Relaxed structures from a DFT study of interstitial Be at the threading edge (a-type) dislocation in GaN (P63mc)

They can include metastable forms and reference structures, such as a clean host or a free molecule. Learned potentials proposed many of the starting structures, and made any amorphous part.

The defect in the perfect supercell (BeGa336N336), relaxed in r2SCAN:
673
Lattice="17.5099 -19.2996 0 20.6935 19.2996 0 0 0 10.3674" pbc="T T T"
Ga 17.496 -17.442 0.008
Ga 19.078 -14.702 0.008
Ga 7.963 -6.442 0
Ga 6.38 -3.697 0.009
Ga 9.56 -3.683 0.004
Ga 12.74 -3.677 -0.001
Ga 4.813 -0.966 0.036
Ga 7.981 -0.931 0.018
Ga 11.155 -0.922 0.005
Ga 6.428 1.83 0.036
Ga 9.577 1.838 0.01
Ga 12.747 1.839 0.001
Ga 7.974 4.603 0.005
Ga 11.152 4.599 0
Ga 25.47 12.857 0
Ga 23.878 15.608 0.005
Ga 3.381 1.724 0.315
N 15.913 -14.702 1.942
N 22.271 -14.719 1.941
N 11.139 -11.947 1.946
N 14.322 -11.944 1.944
N 17.505 -11.944 1.942
N 20.693 -11.941 1.942
N 23.88 -11.947 1.944
N 9.549 -9.192 1.949
N 12.732 -9.189 1.947
N 15.916 -9.187 1.945
N 19.101 -9.186 1.944
N 22.287 -9.187 1.944
N 25.471 -9.188 1.945
N 14.326 -6.431 1.948
N 17.51 -6.43 1.946
N 20.694 -6.43 1.945
N 23.878 -6.43 1.945
N 27.061 -6.432 1.945
N 30.244 -6.433 1.945
N 15.92 -3.674 1.949
N 19.103 -3.674 1.947
N 22.286 -3.674 1.946
N 25.469 -3.675 1.945
N 28.652 -3.676 1.945
N 31.834 -3.677 1.944
N 1.597 -0.899 1.941
N 17.512 -0.918 1.948
N 20.694 -0.918 1.947
N 23.877 -0.918 1.946
N 27.059 -0.918 1.945
N 30.241 -0.919 1.944
N 33.424 -0.92 1.943
N 36.606 -0.921 1.941
N 15.922 1.839 1.95
N 19.104 1.839 1.948
N 22.285 1.839 1.946
N 25.467 1.839 1.946
N 28.649 1.838 1.945
N 31.831 1.839 1.943
N 35.014 1.84 1.942
N 14.33 4.596 1.95
N 17.512 4.596 1.948
N 20.694 4.595 1.947
N 23.876 4.595 1.946
N 27.058 4.595 1.946
N 30.24 4.596 1.945
N 33.422 4.597 1.944
N 9.554 7.353 1.948
N 12.737 7.353 1.948
N 15.92 7.352 1.948
N 19.102 7.352 1.947
N 22.285 7.351 1.947
N 25.467 7.351 1.947
N 28.65 7.352 1.947
N 11.144 10.11 1.946
N 14.327 10.109 1.946
N 17.51 10.108 1.946
N 20.693 10.107 1.947
N 23.876 10.107 1.948
N 27.06 10.107 1.949
N 15.917 12.865 1.945
N 19.101 12.864 1.945
N 22.285 12.864 1.949
N 17.508 15.621 1.944
N 20.695 15.621 1.943
N 17.518 -17.466 1.955
N 19.11 -14.709 1.955
N 7.96 -6.437 1.953
N 11.143 -6.434 1.951
N 6.372 -3.683 1.962
N 9.554 -3.679 1.957
N 12.737 -3.676 1.952
N 4.788 -0.919 1.988
N 7.966 -0.923 1.97
N 11.148 -0.919 1.958
N 14.33 -0.918 1.952
N 6.374 1.828 1.988
N 9.56 1.838 1.962
N 12.741 1.839 1.954
N 7.962 4.595 1.955
N 11.147 4.596 1.953
N 25.469 12.863 1.953
N 23.879 15.622 1.955
N 3.205 1.826 2.145
Ga 14.314 -15.621 2.583
Ga 17.496 -15.615 2.582
Ga 12.728 -12.863 2.583
Ga 15.91 -12.858 2.583
Ga 22.287 -12.852 2.57
Ga 19.097 -12.846 2.578
Ga 11.141 -10.109 2.586
Ga 14.323 -10.104 2.584
Ga 17.507 -10.098 2.582
Ga 20.694 -10.096 2.583
Ga 23.88 -10.101 2.582
Ga 27.064 -10.105 2.585
Ga 9.553 -7.356 2.59
Ga 12.736 -7.351 2.588
Ga 28.653 -7.351 2.584
Ga 15.918 -7.347 2.585
Ga 19.102 -7.345 2.584
Ga 22.287 -7.345 2.583
Ga 25.47 -7.348 2.583
Ga 4.78 -4.605 2.595
Ga 7.968 -4.604 2.597
Ga 11.149 -4.598 2.592
Ga 14.33 -4.594 2.589
Ga 17.512 -4.591 2.586
Ga 20.695 -4.591 2.585
Ga 23.877 -4.591 2.584
Ga 27.06 -4.593 2.584
Ga 30.241 -4.596 2.583
Ga 6.387 -1.856 2.614
Ga 3.19 -1.849 2.594
Ga 9.564 -1.845 2.601
Ga 12.742 -1.839 2.593
Ga 15.922 -1.837 2.589
Ga 19.104 -1.836 2.586
Ga 22.286 -1.836 2.585
Ga 25.468 -1.837 2.584
Ga 28.649 -1.838 2.583
Ga 31.829 -1.84 2.583
Ga 35.009 -1.844 2.583
Ga 7.985 0.912 2.614
Ga 11.156 0.917 2.597
Ga 14.334 0.919 2.591
Ga 17.514 0.92 2.588
Ga 20.695 0.92 2.586
Ga 23.876 0.92 2.585
Ga 27.057 0.919 2.584
Ga 30.237 0.918 2.583
Ga 33.416 0.917 2.581
Ga 36.591 0.913 2.577
Ga 6.38 3.676 2.594
Ga 9.562 3.678 2.596
Ga 12.742 3.677 2.591
Ga 15.922 3.677 2.588
Ga 19.103 3.676 2.587
Ga 22.285 3.676 2.586
Ga 25.467 3.676 2.585
Ga 28.648 3.676 2.584
Ga 31.828 3.677 2.583
Ga 7.966 6.438 2.589
Ga 11.149 6.436 2.589
Ga 14.33 6.434 2.587
Ga 17.511 6.433 2.587
Ga 20.694 6.432 2.586
Ga 23.876 6.432 2.586
Ga 27.058 6.432 2.586
Ga 30.24 6.433 2.585
Ga 12.736 9.191 2.586
Ga 15.918 9.189 2.585
Ga 19.101 9.188 2.586
Ga 22.285 9.187 2.586
Ga 25.468 9.187 2.587
Ga 28.652 9.188 2.587
Ga 14.325 11.946 2.584
Ga 17.507 11.944 2.584
Ga 20.692 11.942 2.586
Ga 23.877 11.941 2.589
Ga 27.063 11.942 2.591
Ga 15.913 14.701 2.583
Ga 19.096 14.698 2.582
Ga 22.284 14.696 2.589
Ga 20.683 17.453 2.57
Ga 20.692 -15.587 2.654
Ga 1.56 0.902 2.654
Ga 4.835 0.885 2.706
N 14.317 -15.623 4.535
N 17.498 -15.616 4.532
N 12.73 -12.864 4.536
N 15.913 -12.859 4.536
N 19.097 -12.846 4.528
N 22.29 -12.848 4.524
N 11.141 -10.108 4.539
N 14.324 -10.104 4.537
N 17.507 -10.098 4.535
N 20.694 -10.1 4.536
N 23.88 -10.099 4.535
N 27.063 -10.106 4.538
N 9.552 -7.353 4.543
N 12.735 -7.35 4.54
N 28.652 -7.351 4.537
N 15.918 -7.346 4.538
N 19.102 -7.346 4.537
N 22.286 -7.346 4.536
N 25.47 -7.347 4.536
N 4.779 -4.601 4.548
N 7.963 -4.597 4.549
N 11.146 -4.595 4.545
N 14.328 -4.593 4.541
N 17.511 -4.591 4.539
N 20.694 -4.591 4.537
N 23.877 -4.592 4.537
N 27.06 -4.593 4.536
N 30.241 -4.596 4.536
N 3.192 -1.848 4.546
N 12.738 -1.838 4.545
N 15.921 -1.836 4.541
N 19.103 -1.836 4.539
N 22.285 -1.836 4.538
N 25.467 -1.837 4.537
N 28.649 -1.838 4.536
N 31.83 -1.84 4.535
N 35.012 -1.843 4.535
N 11.148 0.918 4.55
N 14.33 0.919 4.543
N 17.512 0.92 4.54
N 20.694 0.92 4.539
N 23.876 0.92 4.538
N 27.057 0.919 4.537
N 30.238 0.918 4.535
N 33.417 0.917 4.534
N 36.592 0.913 4.528
N 6.381 3.674 4.546
N 9.559 3.676 4.548
N 12.739 3.676 4.544
N 15.921 3.676 4.541
N 19.103 3.676 4.539
N 22.285 3.676 4.538
N 25.467 3.676 4.538
N 28.648 3.676 4.537
N 31.83 3.676 4.536
N 7.963 6.437 4.542
N 11.146 6.434 4.542
N 14.328 6.433 4.54
N 17.511 6.433 4.539
N 20.693 6.432 4.539
N 23.876 6.432 4.539
N 27.059 6.432 4.538
N 30.241 6.433 4.537
N 12.735 9.191 4.539
N 15.918 9.189 4.538
N 19.101 9.188 4.538
N 22.285 9.188 4.539
N 25.469 9.188 4.54
N 28.652 9.189 4.54
N 14.325 11.946 4.537
N 17.507 11.944 4.537
N 20.692 11.944 4.539
N 23.878 11.944 4.542
N 27.063 11.944 4.543
N 15.913 14.701 4.536
N 19.095 14.697 4.535
N 22.285 14.699 4.542
N 20.68 17.449 4.523
N 20.694 -15.606 4.612
N 6.369 -1.839 4.567
N 9.555 -1.839 4.553
N 1.577 0.911 4.612
N 4.77 0.923 4.647
N 7.962 0.919 4.567
Ga 17.46 -17.449 5.158
Ga 15.895 -14.691 5.171
Ga 19.066 -14.668 5.158
Ga 22.33 -14.669 5.15
Ga 11.136 -11.945 5.176
Ga 14.316 -11.939 5.175
Ga 17.498 -11.928 5.172
Ga 20.695 -11.931 5.17
Ga 23.89 -11.929 5.171
Ga 9.549 -9.191 5.179
Ga 12.73 -9.187 5.178
Ga 15.913 -9.18 5.176
Ga 19.1 -9.179 5.174
Ga 22.289 -9.179 5.174
Ga 25.475 -9.181 5.175
Ga 7.961 -6.439 5.184
Ga 11.144 -6.434 5.182
Ga 14.326 -6.429 5.179
Ga 17.509 -6.427 5.177
Ga 20.694 -6.426 5.176
Ga 23.879 -6.427 5.175
Ga 27.062 -6.429 5.176
Ga 30.244 -6.433 5.176
Ga 6.373 -3.687 5.192
Ga 9.556 -3.68 5.188
Ga 12.738 -3.676 5.183
Ga 15.92 -3.673 5.179
Ga 19.103 -3.672 5.177
Ga 22.286 -3.672 5.176
Ga 25.469 -3.673 5.176
Ga 28.65 -3.675 5.175
Ga 31.831 -3.678 5.175
Ga 1.583 -0.975 5.15
Ga 4.779 -0.941 5.22
Ga 7.969 -0.924 5.2
Ga 11.15 -0.92 5.188
Ga 14.331 -0.918 5.182
Ga 17.513 -0.917 5.179
Ga 20.695 -0.917 5.177
Ga 23.876 -0.917 5.176
Ga 27.058 -0.918 5.176
Ga 30.238 -0.919 5.175
Ga 33.417 -0.922 5.173
Ga 36.598 -0.928 5.169
Ga 3.166 1.849 5.214
Ga 6.389 1.846 5.22
Ga 9.565 1.84 5.192
Ga 12.743 1.839 5.184
Ga 15.923 1.839 5.181
Ga 19.104 1.839 5.178
Ga 22.285 1.839 5.177
Ga 25.466 1.839 5.176
Ga 28.646 1.838 5.175
Ga 31.824 1.839 5.174
Ga 34.997 1.839 5.171
Ga 7.979 4.604 5.184
Ga 11.154 4.598 5.183
Ga 14.332 4.596 5.181
Ga 17.513 4.595 5.179
Ga 20.694 4.595 5.178
Ga 23.876 4.594 5.177
Ga 27.057 4.595 5.177
Ga 30.237 4.596 5.176
Ga 33.414 4.6 5.174
Ga 22.285 7.349 5.178
Ga 25.467 7.35 5.178
Ga 9.56 7.359 5.179
Ga 12.74 7.354 5.179
Ga 15.92 7.352 5.178
Ga 19.102 7.35 5.178
Ga 28.649 7.351 5.178
Ga 11.146 10.113 5.177
Ga 14.327 10.109 5.177
Ga 17.509 10.105 5.177
Ga 20.692 10.104 5.178
Ga 23.876 10.103 5.179
Ga 27.06 10.105 5.18
Ga 15.915 12.863 5.176
Ga 19.097 12.857 5.176
Ga 22.284 12.855 5.179
Ga 25.471 12.856 5.183
Ga 17.502 15.616 5.174
Ga 20.684 15.604 5.171
Ga 23.88 15.603 5.184
N 17.451 -17.456 7.115
N 15.906 -14.698 7.126
N 19.067 -14.656 7.115
N 22.367 -14.642 7.107
N 11.137 -11.946 7.129
N 14.318 -11.942 7.128
N 17.496 -11.928 7.127
N 20.696 -11.938 7.127
N 23.897 -11.924 7.127
N 9.549 -9.191 7.132
N 12.731 -9.187 7.13
N 15.912 -9.181 7.129
N 19.1 -9.183 7.128
N 22.289 -9.182 7.128
N 25.477 -9.18 7.128
N 7.959 -6.436 7.136
N 11.142 -6.433 7.134
N 14.324 -6.429 7.132
N 17.509 -6.429 7.13
N 20.694 -6.428 7.129
N 23.879 -6.428 7.128
N 27.063 -6.429 7.129
N 30.244 -6.433 7.129
N 6.368 -3.678 7.145
N 9.553 -3.677 7.141
N 12.736 -3.675 7.136
N 15.919 -3.674 7.132
N 19.102 -3.673 7.13
N 22.286 -3.673 7.129
N 25.469 -3.674 7.129
N 28.652 -3.675 7.128
N 31.833 -3.677 7.128
N 1.579 -1.02 7.108
N 11.146 -0.919 7.141
N 14.329 -0.918 7.135
N 17.512 -0.917 7.132
N 20.694 -0.917 7.13
N 23.877 -0.918 7.129
N 27.059 -0.918 7.128
N 30.24 -0.919 7.128
N 33.42 -0.92 7.127
N 36.604 -0.925 7.127
N 9.554 1.839 7.145
N 12.739 1.839 7.137
N 15.921 1.839 7.133
N 19.103 1.839 7.131
N 22.285 1.839 7.13
N 25.466 1.839 7.129
N 28.647 1.839 7.128
N 31.825 1.839 7.127
N 34.996 1.841 7.126
N 7.975 4.599 7.139
N 11.151 4.597 7.136
N 14.331 4.596 7.133
N 17.512 4.595 7.132
N 20.694 4.595 7.131
N 23.876 4.595 7.13
N 27.057 4.595 7.13
N 30.238 4.596 7.128
N 33.418 4.599 7.127
N 9.559 7.357 7.132
N 12.739 7.354 7.132
N 15.92 7.351 7.131
N 19.102 7.35 7.131
N 22.285 7.35 7.131
N 25.467 7.35 7.131
N 28.649 7.352 7.13
N 11.146 10.112 7.13
N 14.328 10.109 7.13
N 17.509 10.105 7.13
N 20.693 10.105 7.131
N 23.877 10.105 7.132
N 27.06 10.106 7.133
N 15.916 12.863 7.129
N 19.098 12.855 7.129
N 22.285 12.858 7.132
N 25.471 12.859 7.136
N 17.505 15.617 7.127
N 20.683 15.596 7.127
N 23.881 15.609 7.139
N 4.768 -0.914 7.172
N 7.961 -0.919 7.152
N 6.359 1.843 7.172
N 3.099 1.888 7.293
Ga 20.744 -15.396 7.6
Ga 1.421 0.762 7.6
Ga 14.307 -15.619 7.766
Ga 17.479 -15.606 7.765
Ga 12.725 -12.862 7.768
Ga 15.905 -12.852 7.766
Ga 19.083 -12.813 7.772
Ga 22.311 -12.802 7.771
Ga 11.14 -10.108 7.77
Ga 14.321 -10.102 7.768
Ga 17.502 -10.088 7.768
Ga 20.694 -10.088 7.765
Ga 23.887 -10.086 7.768
Ga 27.066 -10.103 7.769
Ga 9.553 -7.355 7.773
Ga 12.734 -7.35 7.771
Ga 15.916 -7.343 7.769
Ga 19.102 -7.342 7.768
Ga 22.287 -7.341 7.767
Ga 25.472 -7.343 7.768
Ga 28.653 -7.35 7.768
Ga 4.782 -4.611 7.78
Ga 7.966 -4.602 7.779
Ga 11.147 -4.597 7.776
Ga 14.329 -4.592 7.772
Ga 17.511 -4.59 7.77
Ga 20.694 -4.589 7.769
Ga 23.878 -4.59 7.768
Ga 27.06 -4.592 7.768
Ga 30.241 -4.596 7.767
Ga 3.2 -1.874 7.792
Ga 6.381 -1.85 7.792
Ga 9.561 -1.843 7.783
Ga 12.741 -1.838 7.776
Ga 15.922 -1.836 7.772
Ga 19.104 -1.835 7.77
Ga 22.285 -1.835 7.769
Ga 25.467 -1.836 7.768
Ga 28.648 -1.838 7.767
Ga 31.827 -1.841 7.766
Ga 35.002 -1.848 7.765
Ga 4.798 0.906 7.821
Ga 7.977 0.914 7.793
Ga 11.154 0.918 7.779
Ga 14.333 0.919 7.774
Ga 17.513 0.92 7.771
Ga 20.694 0.92 7.77
Ga 23.876 0.92 7.769
Ga 27.056 0.919 7.768
Ga 30.234 0.918 7.767
Ga 33.405 0.916 7.767
Ga 36.556 0.909 7.771
Ga 6.407 3.681 7.792
Ga 9.569 3.678 7.78
Ga 12.744 3.677 7.775
Ga 15.923 3.676 7.772
Ga 19.103 3.676 7.77
Ga 22.285 3.676 7.769
Ga 25.466 3.676 7.769
Ga 28.647 3.676 7.768
Ga 31.826 3.677 7.767
Ga 7.973 6.443 7.771
Ga 11.151 6.437 7.773
Ga 14.33 6.434 7.771
Ga 17.511 6.432 7.77
Ga 20.694 6.431 7.77
Ga 23.876 6.431 7.77
Ga 27.058 6.432 7.769
Ga 30.239 6.434 7.769
Ga 12.737 9.192 7.77
Ga 15.918 9.188 7.769
Ga 19.101 9.187 7.769
Ga 22.285 9.186 7.77
Ga 25.468 9.186 7.771
Ga 28.652 9.188 7.771
Ga 14.324 11.946 7.768
Ga 17.505 11.94 7.769
Ga 20.691 11.939 7.77
Ga 23.878 11.939 7.773
Ga 27.064 11.94 7.775
Ga 15.91 14.699 7.767
Ga 19.087 14.685 7.768
Ga 22.284 14.688 7.771
Ga 20.651 17.408 7.771
Be 2.505 2.231 8.832
N 20.635 -15.76 9.661
N 14.319 -15.623 9.718
N 17.501 -15.618 9.719
N 12.731 -12.865 9.72
N 15.914 -12.861 9.718
N 19.106 -12.879 9.724
N 22.273 -12.892 9.722
N 11.142 -10.109 9.723
N 14.325 -10.106 9.721
N 17.512 -10.108 9.72
N 20.694 -10.11 9.718
N 23.874 -10.114 9.721
N 27.061 -10.108 9.722
N 9.554 -7.355 9.726
N 12.736 -7.351 9.724
N 22.286 -7.35 9.72
N 25.468 -7.352 9.721
N 28.652 -7.352 9.721
N 15.92 -7.35 9.722
N 19.103 -7.349 9.721
N 4.779 -4.597 9.733
N 7.967 -4.603 9.732
N 11.148 -4.597 9.729
N 14.33 -4.594 9.725
N 17.512 -4.593 9.723
N 20.695 -4.593 9.721
N 23.877 -4.593 9.721
N 27.06 -4.595 9.72
N 30.243 -4.595 9.72
N 6.389 -1.854 9.744
N 3.196 -1.831 9.741
N 9.562 -1.843 9.736
N 12.741 -1.839 9.729
N 15.922 -1.837 9.725
N 19.104 -1.836 9.723
N 22.286 -1.836 9.722
N 25.468 -1.837 9.721
N 28.65 -1.838 9.72
N 31.834 -1.839 9.719
N 35.02 -1.837 9.717
N 7.985 0.91 9.744
N 11.155 0.917 9.732
N 14.333 0.919 9.727
N 17.513 0.92 9.724
N 20.694 0.92 9.723
N 23.876 0.92 9.721
N 27.058 0.919 9.721
N 30.241 0.918 9.72
N 33.427 0.918 9.719
N 36.625 0.922 9.723
N 1.681 1.038 9.661
N 6.368 3.662 9.742
N 9.555 3.675 9.733
N 12.739 3.676 9.728
N 15.921 3.677 9.725
N 19.103 3.676 9.723
N 22.285 3.676 9.722
N 25.467 3.676 9.722
N 28.649 3.676 9.721
N 31.831 3.676 9.72
N 7.96 6.432 9.724
N 11.145 6.434 9.726
N 14.328 6.434 9.724
N 17.511 6.433 9.723
N 20.693 6.433 9.723
N 23.876 6.432 9.723
N 27.059 6.432 9.722
N 30.242 6.433 9.721
N 12.735 9.191 9.723
N 15.918 9.191 9.722
N 19.101 9.19 9.722
N 22.285 9.189 9.723
N 25.468 9.189 9.724
N 28.652 9.189 9.724
N 14.325 11.947 9.721
N 17.51 11.948 9.722
N 20.693 11.947 9.723
N 23.877 11.946 9.726
N 27.062 11.945 9.727
N 15.917 14.704 9.72
N 19.104 14.71 9.721
N 22.287 14.705 9.724
N 20.71 17.486 9.722
N 4.829 0.889 9.784
Ga 15.895 -14.691 10.358
Ga 22.29 -14.725 10.353
Ga 11.137 -11.946 10.36
Ga 14.317 -11.94 10.359
Ga 17.501 -11.94 10.36
Ga 20.692 -11.939 10.361
Ga 23.882 -11.948 10.362
Ga 9.55 -9.193 10.363
Ga 12.732 -9.188 10.362
Ga 15.915 -9.185 10.36
Ga 19.102 -9.184 10.359
Ga 22.287 -9.184 10.359
Ga 25.471 -9.188 10.36
Ga 11.145 -6.435 10.365
Ga 14.327 -6.431 10.363
Ga 17.511 -6.429 10.361
Ga 20.695 -6.428 10.36
Ga 23.878 -6.429 10.36
Ga 27.061 -6.431 10.36
Ga 30.244 -6.433 10.36
Ga 15.921 -3.674 10.363
Ga 19.104 -3.673 10.361
Ga 22.286 -3.673 10.36
Ga 25.469 -3.674 10.36
Ga 28.651 -3.676 10.359
Ga 31.833 -3.678 10.359
Ga 1.612 -0.911 10.352
Ga 14.333 -0.919 10.366
Ga 17.514 -0.917 10.363
Ga 20.695 -0.917 10.361
Ga 23.877 -0.918 10.36
Ga 27.058 -0.918 10.359
Ga 30.24 -0.92 10.359
Ga 33.422 -0.921 10.358
Ga 36.603 -0.921 10.361
Ga 15.924 1.839 10.364
Ga 19.104 1.839 10.362
Ga 22.285 1.839 10.361
Ga 25.467 1.838 10.36
Ga 28.648 1.838 10.359
Ga 31.829 1.838 10.359
Ga 35.009 1.842 10.359
Ga 14.332 4.597 10.365
Ga 17.513 4.596 10.363
Ga 20.694 4.595 10.362
Ga 23.876 4.595 10.361
Ga 27.057 4.595 10.36
Ga 30.238 4.596 10.36
Ga 33.416 4.599 10.359
Ga 25.467 7.35 10.362
Ga 9.557 7.357 10.363
Ga 12.739 7.354 10.363
Ga 15.92 7.353 10.362
Ga 19.102 7.351 10.362
Ga 22.285 7.35 10.362
Ga 28.649 7.351 10.361
Ga 11.145 10.112 10.361
Ga 14.327 10.11 10.361
Ga 17.51 10.108 10.361
Ga 20.693 10.106 10.362
Ga 23.876 10.105 10.363
Ga 27.06 10.105 10.364
Ga 15.916 12.865 10.36
Ga 19.101 12.864 10.361
Ga 22.284 12.859 10.363
Ga 17.506 15.62 10.359
Ga 20.697 15.621 10.362
